Crystal & Space group & Case & Theory & Valence band maximum below the vacuum level [eV] \\
\hline
Sr$_3$(BO$_3$)$_2$ & #58 & (0 1 3) slab & DFT-r2SCAN & 4.39 \\
cubic N$_2$O$_4$ & - & (1 0 0) slab & r2SCAN+rVV10 & 7.47 \\
AgGa$_5$O$_8$ & #216 & (1 0 0) slab & r2SCAN+rVV10 & 5.26 \\
Al$_4$SiO$_8$ & #12 & (2 0 $\bar{1}$) slab & DFT-PBEsol & 8.17 \\
BiScO4 & I41md & (100) surface & r2SCAN+rVV10 & 7.44 \\
Tl$_2$Ag$_2$GeTe$_4$ & #72 & (0 0 1) slab & r2SCAN+rVV10 & 4.09 \\
Zn$_3$BeSe$_4$ & #121 & (1 0 2) slab & DFT-r2SCAN & 6.04 \\
BSe & #166 & (0001) slab & DFT-r2SCAN & 5.54 \\